First-principles data

| Formula | Symmetry | Theory | Remark | Energy of mixing from ZnAlSbTe and MgAlSbTe in the R3m structure [meV/atom] |
|---|---|---|---|---|
| MgZn2Al3Sb3Te3 | Cm | PBEsol+D3(BJ) | doubtful: it includes the strain energy of another functional's geometry | 1.823 |